| compound | space group | system | theory | bulk modulus [GPa] | measured |
|---|---|---|---|---|---|
| Na<sub>3</sub>Ta<sub>2</sub>NbO<sub>9</sub> | P-3m1 | - | SevenNet-l3i5 (machine-learned potential) | 188 | - |
| ZrAs (zirconium monoarsenide) | Fm-3m | - | DFT-PBE | 119 | - |
| HfTi<sub>2</sub>VO<sub>8</sub> | Pmmm | - | CHGNet 0.3.0 (machine-learned potential) | 221 | - |
| Cs<sub>2</sub>PbSnCl<sub>6</sub> | P4/mmm | - | PET-OMat-S (machine-learned potential) | 22 | - |
| Pb<sub>2</sub>CdSe<sub>3</sub> | P-3m1 | - | DFT (r2SCAN) | 57 | - |
| GaP (gallium phosphide) | P6<sub>3</sub>mc | on the lattice of InP | BLYP | 14 | unstrained GaP (F-43m): bulk modulus = 88 GPa (293 K) |
| RbLaOSe | Pmm2 | - | DFT-PBE | 30 | - |
| CuAlW<sub>2</sub>O<sub>8</sub> | C2/c | - | PET-OMat-S (machine-learned potential) | 155 | - |
| CsCl-type PdAl | - | - | DFT (LDA) | 184 | - |
| hexagonal diamond tin | P6<sub>3</sub>/mmc | - | DFT (r2SCAN) | 44 | Sn (I41/amd): bulk modulus = 58.2 GPa (cast) |
| Hf<sub>4</sub>CN<sub>3</sub> | Pm-3m | at 7.5 GPa | PET-OMat-S (machine-learned potential) | 279 | - |
| Na<sub>2</sub>TaNbO<sub>6</sub> | P4/mmm | - | RPBE | 182 | - |